First-principles data

formula; symmetry; measured; theory; result
AgBiP2S6; P-1; -; r²SCAN+rVV10; "mean phonon frequency (Ag) 65 cm-1; mean phonon frequency (Bi) 66 cm-1; mean phonon frequency (P) 404 cm-1; mean phonon frequency (S) 241 cm-1"
CrIrF6; R-3; -; r²SCAN+U; "mean phonon frequency (Cr) 335 cm-1; mean phonon frequency (Ir) 185 cm-1; mean phonon frequency (F) 353 cm-1"
K₂PdF₄ (potassium palladium fluoride); No. 12; -; r²SCAN; "mean phonon frequency (K) 135 cm-1; mean phonon frequency (Pd) 184 cm-1; mean phonon frequency (F) 274 cm-1"
NaAgPbBr4; Imma; -; r²SCAN+rVV10; "mean phonon frequency (Na) 151 cm-1; mean phonon frequency (Ag) 66 cm-1; mean phonon frequency (Pb) 61 cm-1; mean phonon frequency (Br) 90 cm-1"
CrMo₂Se₂S₄; No. 160; -; r²SCAN+rVV10; "mean phonon frequency 260 cm-1; Debye temperature of the mean phonon frequency 500 K; widest phonon gap 45 cm-1; zero point energy 48.4 meV/atom; isochoric specific heat at 298 K 0.366 J/(g K)"
Gd-Pd-Bi compound GdPdBi; No. 216; -; r²SCAN+rVV10; "mean phonon frequency (Gd) 109 cm-1; mean phonon frequency (Pd) 113 cm-1; mean phonon frequency (Bi) 94 cm-1"
Heusler LuPd₂In; -; -; r²SCAN; "mean phonon frequency (Lu) 102 cm-1; mean phonon frequency (Pd) 93 cm-1; mean phonon frequency (In) 118 cm-1"
InSbSe; No. 6; -; r²SCAN+rVV10; "mean phonon frequency (In) 119 cm-1; mean phonon frequency (Sb) 108 cm-1; mean phonon frequency (Se) 141 cm-1"
V3Sn; Pm-3n; Debye temperature 360 K (A15); r²SCAN; "mean phonon frequency 197 cm-1; Debye temperature of the mean phonon frequency 377 K; widest phonon gap 0 cm-1; zero point energy 36.6 meV/atom; isochoric specific heat at 298 K 0.339 J/(g K)"
AgZnRhF₆ (silver zinc rhodium fluoride); No. 163; -; r²SCAN; "mean phonon frequency (Ag) 87 cm-1; mean phonon frequency (Zn) 182 cm-1; mean phonon frequency (Rh) 251 cm-1; mean phonon frequency (F) 306 cm-1"
AgSeO₄; No. 15; -; r²SCAN; "mean phonon frequency (Ag) 134 cm-1; mean phonon frequency (Se) 318 cm-1; mean phonon frequency (O) 436 cm-1"
Fe-Al compound FeAl₂; No. 70; -; r²SCAN; "mean phonon frequency (Fe) 222 cm-1; mean phonon frequency (Al) 305 cm-1"
Ga₂Al₂Sb₂O₉; No. 55; -; r²SCAN; "mean phonon frequency (Ga) 257 cm-1; mean phonon frequency (Al) 421 cm-1; mean phonon frequency (Sb) 168 cm-1; mean phonon frequency (O) 475 cm-1"
antiperovskite Mn₃PdN; -; -; r²SCAN; "mean phonon frequency (Mn) 203 cm-1; mean phonon frequency (Pd) 116 cm-1; mean phonon frequency (N) 494 cm-1"
RbSnSe₂S; No. 2; -; r²SCAN+rVV10; "mean phonon frequency (Rb) 63 cm-1; mean phonon frequency (Sn) 140 cm-1; mean phonon frequency (Se) 128 cm-1; mean phonon frequency (S) 220 cm-1"
MgCdSe₂ (magnesium cadmium selenide); No. 160; -; r²SCAN+rVV10; "mean phonon frequency (Mg) 246 cm-1; mean phonon frequency (Cd) 101 cm-1; mean phonon frequency (Se) 142 cm-1"